DFT results

CsZr2AlSiTe2 (I-4m2) | r²SCAN+rVV10 | bulk modulus: 61 GPa
Ba2Sr3O(O2)4 (P1) | HSE06 hybrid DFT | calculated Eg: 4.67 eV
MgNiSiO4 (Imma) | r²SCAN+U | V/N: 9.6 Å³ per atom
KBa7Hf8N16 (Amm2) | r2SCAN meta-GGA | formation enthalpy: -1.49 eV/atom
KNb2Ni8Bi2 (I4/mmm) | r2SCAN meta-GGA | ρ_calc: 8.54 g/cm3 | energy relative to competing phases: 47 meV atom⁻¹ | energy of cohesion: 4.48 eV/atom | DOS at EF: 0.45 per eV per atom
Cs3VMo2(SO4)6 (P-1) | r²SCAN+U | modulus of rigidity (G): 21 GPa | E: 50 GPa
Ca3MgSe4 (Cmmm) | r²SCAN+rVV10 | magnetic moment: 0.00 μB per atom
CuAlO2 (P41212) | HSE06 hybrid DFT | calculated Eg: 2.91 eV
HfSn4O10 (Pmma), (100) surface | r2SCAN meta-GGA | surface energy per unit area: 1.28 J/m2
Bi4Ga2O9 (P21/c), carriers: electrons | HSE06 with spin-orbit coupling where it matters, over all directions | electron effective mass: 1.61 m0
CsSc2Zr2N5 (P63/mmc) | r2SCAN meta-GGA | ρ_calc: 5.68 g/cm3 | energy relative to competing phases: 24 meV atom⁻¹ | energy of cohesion: 6.12 eV/atom
LiBSe2 (P-4m2) | HSE06 hybrid DFT | calculated Eg: 2.08 eV
CaRh5In4 (C2/m) | DFT (PBEsol) | modulus of rigidity (G): 70 GPa | E: 182 GPa
Mo3CrC4 (P-6m2) | r2SCAN meta-GGA | ρ_calc: 8.18 g/cm3 | energy relative to competing phases: 76 meV atom⁻¹ | energy of cohesion: 6.40 eV/atom | DOS at EF: 0.26 per eV per atom
cementite-type Fe3B | r2SCAN meta-GGA | calculated Eg: 0.00 eV
SbO(AsO4) (P21/c) | r²SCAN+rVV10 | ρ_calc: 5.09 g/cm3 | energy relative to competing phases: 17 meV atom⁻¹ | energy of cohesion: 4.29 eV/atom
Sc2ZrWOs4 (P4/mmm) | r2SCAN meta-GGA | formation enthalpy: -0.45 eV/atom
scheelite-type AgTcO4 | G0W0@r²SCAN | lowest direct r2SCAN+G0W0 bandgap: 3.20 eV | minimum direct gap minus fundamental gap from G0W0 on top of r2SCAN: 0.18 eV
Rb2Mg2SbAs (P4mm) | r2SCAN meta-GGA | modulus of rigidity (G): 16 GPa | E: 39 GPa
Li2CrO4 (R-3), (11-20) facet, NSP calculation | r²SCAN+U | surface energy per unit area: 0.44 J/m2
Ra5Hg3Sb (Cmmm) | r²SCAN+rVV10 | ρ_calc: 8.19 g/cm3 | energy relative to competing phases: 55 meV atom⁻¹ | energy of cohesion: 2.11 eV/atom | DOS at EF: 0.58 per eV per atom
Co2SiP5 (C2/m) | r2SCAN meta-GGA | formation enthalpy: -0.38 eV/atom
Cs2CdSiO4 (I-4) | the study of doping limits (r²SCAN, against HSE06's band edges) | EC − EF at the n-type doping limit: 1.66 eV
CaMg3Se4 (P-3m1), As on the Se site | the study of a defect (r²SCAN, against HSE06's band edges) | E_f(defect) at EF = (EV + EC)/2 for the most favorable chemical potentials: 0.54 eV
Hf2TiO6 (Pbcn) | r2SCAN meta-GGA | formation enthalpy: -3.62 eV/atom
Pd5Bi2 (I-42d) | r2SCAN meta-GGA | ρ_calc: 11.49 g/cm3 | energy relative to competing phases: 211 meV atom⁻¹ | energy of cohesion: 3.63 eV/atom | DOS at EF: 0.47 per eV per atom
Hf10CoSb5 (I422) | r2SCAN meta-GGA | ρ_calc: 12.24 g/cm3 | energy relative to competing phases: 11 meV atom⁻¹ | energy of cohesion: 5.60 eV/atom | DOS at EF: 0.44 per eV per atom
Zn2Be3Te5 (P21) | r2SCAN meta-GGA | magnetic moment: 0.00 μB per atom
In2Ti4O9 (P-1) | r²SCAN+rVV10 | bulk modulus: 72 GPa
CsAc3Sb2S2 (R-3m) | r²SCAN+rVV10 | magnetic moment: 0.00 μB per atom
NaCa3SiS3 (Pban) | HSE06 hybrid DFT | calculated min. direct gap: 1.80 eV
MgPdTeO6 (P42nm), (2 1 1) facet | r2SCAN meta-GGA (remark: may be polar) | surface energy per unit area: 1.52 J/m2